Formula	Symmetry	System	Functional	Remark	Result	expt.
Cu3Au3Ta2Se8	R3m	-	DFT-HSE06	with spin-orbit coupling	energy relative to competing phases 52 meV per atom	-
Zr2NiOsSb2	P-4m2	(113) surface, no spin	DFT-r2SCAN	-	surface energy per unit area 1.83 J m-2	-
Cr4C3N	P-6m2, #187	(21-30) facet, spin-unpolarized	DFT-r2SCAN	-	surface energy per unit area 3.63 J m-2	-
PdNiLi2O4	P2/m, #10	-	r²SCAN+U	-	E_f -1.42 eV atom⁻¹	-
HgNH2Cl	Pmma, #51	-	rev-vdW-DF2	-	net spin moment 0.00 μ_B/atom	-
CdSb2Se2S2	R-3m, #166	gap: HSE06, wavelength: 365, period: 100, width: 30, height: 150	r²SCAN+rVV10 with the gap of HSE06, with independent particles	-	film n at 365 nm 4.06; extinction coefficient k of the film at 365 nm 2.86	-
zinc-blende ZnS	F-43m, #216	temperature: 300	DFT-HSE06	-	HSE06 BTE lattice thermal conductivity κ_L in the best-conducting direction at 300 K 35.37 W m⁻¹ K⁻¹; κ_L,avg (300 K, isotopically pure, BTE, HSE06) 39.47 W m⁻¹ K⁻¹; fraction of the scattering of heat-carrying phonons arising from four-phonon (4ph) processes in an HSE06 Boltzmann transport calculation at 300 K 17.6 %; phonon mean free path at 50% cumulative lattice thermal conductivity at 300 K (BTE, HSE06) 305.2 nm; BTE-calculated a-axis lattice thermal conductivity κ_L at T = 300 K at the HSE06 level 35.37 W m⁻¹ K⁻¹; bb component of the lattice thermal conductivity tensor at 300 K (BTE with HSE06 force constants) 35.37 W m⁻¹ K⁻¹	thermal conductivity = 27 W/(m K) (m-ZnS grade)
LiTe3	Im-3m, #229	-	r²SCAN+rVV10	-	rigidity modulus 22 GPa; tensile modulus 58 GPa	-
K6AlO3	C2/m	wavelength: 633, thickness: 10	DFT-r2SCAN	-	average 400–700 nm optical absorption per particle volume for a small spherical nanoparticle in water 7.8 μm² per μm³; average 700–1350 nm optical absorption per particle volume for a small spherical nanoparticle in water 56.0 μm² per μm³; average interband ε_2 from 800 to 2500 nm 5.5	-
AgCaTeF	P4/nmm, #129	-	an optimally tuned hybrid with spin-orbit coupling	-	calculated E_gap 2.37 eV	-
CuBe3AlO5	R3m	-	DFT-HSE06	-	calculated E_gap 3.86 eV	-
RuCa4Si	P4/nmm, #129	wavelength: 633, thickness: 10	DFT-PBEsol	-	b* value 10; CIE 1976 a,b chroma 10; solar-weighted absorptance of a planar surface 42 %; daylight transmittance at a film thickness of 10 nm 53 %; spectral width of the hyperbolic region 0.00 eV; difference in %R between polarizations (λ = 633 nm) 11 points	-
CdMgS2	P3m1, #156	-	r²SCAN+rVV10	-	energy relative to competing phases 29 meV per atom	-
Ba2SnTaO6	Fm-3m	-	DFT-r2SCAN	-	average volume per atom 15.0 Å^3/atom	-
NbTi2GaScSbO12	Cm, #8	-	Meep, on r²SCAN with the gap of HSE06	-	extinction ratio of the wire-grid polariser at a wavelength of 193 nm 45.9 dB; transmittance of the wire-grid polariser at a wavelength of 193 nm 27 %	-
La2BaSi2O8	P3, #143	temperature: 300	Boltzmann equation in PET-MAD, on a structure that the potential relaxed and DFT didn't	-	average lattice thermal conductivity at 300 K from the Boltzmann transport equation with a machine-learned potential 0.66 W m⁻¹ K⁻¹; MLIP-BTE lattice thermal conductivity κ_L in the best-conducting direction at 300 K 0.86 W m⁻¹ K⁻¹; lowest directional lattice thermal conductivity at 300 K from the Boltzmann transport equation with a machine-learning interatomic potential 0.56 W m⁻¹ K⁻¹; MLIP-based Boltzmann-transport lattice thermal conductivity anisotropy (highest/lowest direction) at 300 K 1.54; MLIP-BTE average κ_lat at 300 K with no isotope scattering 0.66 W m⁻¹ K⁻¹; MLIP-BTE average phonon linewidth normalized by frequency at 300 K 7.23 %	-